Computed values

With LAK on r2SCAN geometries, we obtain for a Ga atom (neighbours O at 1.89, 1.95, 2.04, 2.05, 2.08 and 2.22 Å; nearest metal Ga at 2.89 Å; 6.03 Å from the defect) at an O vacancy holding one H (charge 0; as H on metal; the missing O was bonded to 2 In and 2 Zn; nearest metals Zn at 1.9 Å, In at 2.3 Å, In at 2.3 Å, Zn at 2.5 Å and Zn at 3.1 Å) in amorphous In-Ga-Zn-O (In:Ga:Zn = 3:1:1) (remark: a learned potential made the glass; it may ionize in a larger cell; this form is never the stable one in HSE06) a net s spin on the atom (in its PAW sphere) of 0.007 electrons, a net p spin on the atom (in its PAW sphere) of 0.004 electrons and a net d spin on the atom (in its PAW sphere) of 0.001 electrons.